DFT results

transition-state theory on optB88-vdW//r2SCAN+rVV10 run on a-WO3 surface (4.1 OH nm⁻²) representing the native oxide of tungsten, reaction MoCl5 → MoCl4* + Cl* at a full inhibitor layer of trimethoxy(propyl)silane (bound by Si(nPr)(OMe)3 + H* → SiC5H13O2* + CH4O; 2.0 per nm²), less one molecule per cell,, 1.46 nm² surface unit cell, gas-phase pressure of 10 Pa (remark: not checked against measurements; a higher saddle may lie on the way; in the adsorbed product the ligand only bridges to the surface; no saddle was found; one patch of a glass that a learned potential made; the product can fall back, so it assumes a further step that takes 1 s; the products lie above the transition state; with estimated vibrations) finished: log₁₀ of the net reaction rate per surface site (s⁻¹) at 250 °C, side reactions ignored = -5.6, log₁₀ of the net reaction rate per surface site (s⁻¹) at 400 °C, side reactions ignored = -7.4, log₁₀ of the net reaction rate per surface site (s⁻¹) at 550 °C, side reactions ignored = -8.5
transition-state theory on r2SCAN+rVV10 run on clean Ru(0001), reaction C4H11O3Si* + H2 → Si(nBu)(OH)3 + H* at a full inhibitor layer of butyltrihydroxysilane (bound by Si(nBu)(OH)3 → SiC4H11O3* + ½ H2; 5.1 per nm²), 1.57 nm² surface unit cell, gas-phase pressure of 10 Pa (remark: this method missed its lab check on layers' densities and losses; other bonds change too) finished: log kb (base 10, backward reaction, s⁻¹) at 250 °C = 11.8, Arrhenius desorption energy E_des of the gaseous product, T = 250 °C = 1.72 eV, log₁₀ of the Arrhenius prefactor for desorption of the gaseous reaction product, in s⁻¹, at 250 °C = 23.1, log10 of the first-order rate constant for desorption of the gaseous product in s⁻¹ at 250 °C = 6.6
transition-state theory on r2SCAN+rVV10 run on clean Cu(111), reaction HfCp(NMe2)3 → C11H22HfN3* + H* (by C-H scission; HfCp(NMe2)3 = (cyclopentadienyl)tris(dimethylamido)hafnium) at a full inhibitor layer of octylphosphonic acid (bound by OctPO3H2 → PC8H18O3* + ½ H2; 5.4 per nm²), less one molecule per cell,, 1.48 nm² surface unit cell, gas-phase pressure of 10 Pa (remark: not checked against measurements; a surface atom is drawn up, over an unknown barrier; from a constrained structure, not a true saddle; its electronic state is in doubt; the final products' energy is unknown; the reference layer relaxed to a lower form; with estimated vibrations) finished: log₁₀ of the net reaction rate per surface site (s⁻¹) at 150 °C, side reactions ignored = -55.9, log₁₀ of the net reaction rate per surface site (s⁻¹) at 250 °C, side reactions ignored = -45.7, log₁₀ of the net reaction rate per surface site (s⁻¹) at 350 °C, side reactions ignored = -38.8
transition-state theory on r2SCAN+rVV10 run on bare Mo(110), reaction InCp → C5H4In* + H* (by C-H scission; InCp = (cyclopentadienyl)indium) at a full inhibitor layer of butanethiol (bound by BuSH → C4H9S* + ½ H2; 5.9 per nm²), less one molecule per cell,, 1.54 nm² cell, gas at 10 Pa (remark: not checked against measurements; from a constrained structure, not a true saddle; the top may be a constrained point on the way into the layer; with estimated vibrations) finished: Arrhenius activation energy for reaction from the adsorbed state (250 °C) = 0.58 eV, log10 of the frequency factor for reaction of the adsorbed molecule in s⁻¹ at 250 °C = 12.1, log10 k_fwd (k_fwd in s⁻¹, adsorbed reactant) at 250 °C = 6.5, log kb (base 10, backward reaction, s⁻¹) at 250 °C = -1.3, log10 of the reactive uptake coefficient at 250 °C = -7.6